Computed values

compound & case & method & remark & result \\
\hline
a-InGaZnO (In:Ga:Zn = 4:1:1) & In atom (bonded to 6 O; 3.07 Å from the defect) at interstitial H (charge -1; as H on metal; nearest metals Ga at 1.6 Å, In at 2.0 Å, In at 3.1 Å, In at 3.3 Å and In at 3.4 Å) & LAK on r2SCAN geometries & such values missed their lab check, which had only other elements; a learned potential made the glass; usually not the lowest form at this charge; includes a lasting rearrangement of the glass & ¹¹⁵In NMR quadrupolar coupling parameter C_Q 157 MHz \\
a-InGaZnO (In:Ga:Zn = 2:1:3) & In atom (bonded to 4 O at 2.04 to 2.10 Å), pristine structure from quench run 3 & LAK on r2SCAN geometries & such values missed their lab check, which had only other elements; a learned potential made the glass & ¹¹⁵In NMR quadrupolar coupling parameter C_Q -151 MHz \\
amorphous In-Zn oxide (In:Zn = 2:1) & In atom (neighbours O at 2.02, 2.27, 2.27 and 2.30 Å; H at 1.77 Å; nearest metal In at 3.01 Å; 1.77 Å from the defect) at an O vacancy holding one H (charge -1; as H on metal; the missing O was bonded to 3 In and 1 Zn; nearest metals In at 1.8 Å, In at 2.3 Å, Zn at 2.7 Å, In at 3.7 Å and In at 3.8 Å) & HSE06 on r2SCAN geometries & such values missed their lab check, which had only other elements; a learned potential made the glass; it may ionize in a larger cell; metals trap two of the electrons, and in HSE06 such forms are almost never as stable as charge +1 & ¹¹⁵In NMR quadrupolar coupling parameter C_Q -463 MHz; electric-field-gradient (EFG) asymmetry η 0.28 \\
amorphous oxide of In and Ga in the atomic ratio 2:1 & In atom (bonded to 6 O; 3.96 Å from the defect) at an O vacancy (charge +2; the missing O was bonded to 1 In and 2 Ga; nearest metals Ga at 2.1 Å, In at 2.2 Å, Ga at 2.6 Å, Ga at 2.8 Å and In at 3.6 Å) & r²SCAN & such values missed their lab check, which had only other elements; a learned potential made the glass; includes a lasting rearrangement of the glass & ¹¹⁵In NMR quadrupolar coupling parameter C_Q -178 MHz; electric-field-gradient (EFG) asymmetry η 0.18 \\
amorphous InGaZnO4 with a low mass density of 5.24 g cm⁻³ & In atom (bonded to 4 O; 2.64 Å from the defect) at an O vacancy holding two H (charge 0; as two H on metals; the missing O was bonded to 1 In, 1 Ga and 1 Zn; nearest metals Ga at 1.7 Å, Zn at 2.0 Å, In at 2.6 Å, Zn at 3.0 Å and In at 3.6 Å) & r²SCAN & such values missed their lab check, which had only other elements; a learned potential made the glass; includes a lasting rearrangement of the glass & ¹¹⁵In NMR quadrupolar coupling parameter C_Q 419 MHz; electric-field-gradient (EFG) asymmetry η 0.47 \\
a-InGaZnO (In:Ga:Zn = 3:1:1) & In atom (bonded to 5 O; 3.78 Å from the defect) at an O vacancy (charge +2; the missing O was bonded to 2 In and 1 Ga; nearest metals Ga at 2.1 Å, In at 2.2 Å, In at 2.3 Å, In at 3.1 Å and Zn at 3.4 Å) & HSE06 on r2SCAN geometries & such values missed their lab check, which had only other elements; a learned potential made the glass & ¹¹⁵In NMR quadrupolar coupling parameter C_Q -312 MHz \\
amorphous In-Ga-Zn oxide (In:Ga:Zn = 5:1:6) & In atom (bonded to 5 O at 2.01 to 2.22 Å), defect-free, quenched sample 5 & LAK on r2SCAN geometries & such values missed their lab check, which had only other elements; a learned potential made the glass & ¹¹⁵In NMR quadrupolar coupling parameter C_Q 210 MHz \\
amorphous oxide of In and Zn in the atomic ratio 5:1 & In atom (bonded to 6 O; to 5 O without the defect; 3.02 Å from the defect) at interstitial H (charge -1; as a hydroxyl; nearest metals In at 2.6 Å, In at 3.0 Å, In at 3.0 Å, In at 3.3 Å and In at 3.3 Å) & LAK on r2SCAN geometries & such values missed their lab check, which had only other elements; a learned potential made the glass; the structure isn't a minimum in HSE06; it may ionize in a larger cell; metals trap two of the electrons, and in HSE06 such forms are almost never as stable as charge +1; includes a lasting rearrangement of the glass & ¹¹⁵In NMR quadrupolar coupling parameter C_Q -244 MHz \\
amorphous In-Ga-Zn oxide (In:Ga:Zn = 3:2:1) & In atom (bonded to 5 O; to 6 O without the defect; 2.45 Å from the defect) at an O vacancy (charge +2; the missing O was bonded to 4 In; nearest metals In at 2.2 Å, In at 2.4 Å, In at 2.5 Å, In at 2.5 Å and In at 3.0 Å) & r²SCAN & such values missed their lab check, which had only other elements; a learned potential made the glass & ¹¹⁵In NMR quadrupolar coupling parameter C_Q -257 MHz; electric-field-gradient (EFG) asymmetry η 0.54 \\
a-InGaZnO (In:Ga:Zn = 2:3:1) & In atom (bonded to 5 O; 2.86 Å from the defect) at an O vacancy holding one H (charge +1; as H on metal; the missing O was bonded to 2 In, 1 Ga and 1 Zn; nearest metals Ga at 2.1 Å, In at 2.2 Å, Zn at 2.3 Å, In at 2.9 Å and Ga at 3.5 Å) & r²SCAN & such values missed their lab check, which had only other elements; a learned potential made the glass & ¹¹⁵In NMR quadrupolar coupling parameter C_Q 193 MHz; electric-field-gradient (EFG) asymmetry η 0.49 \\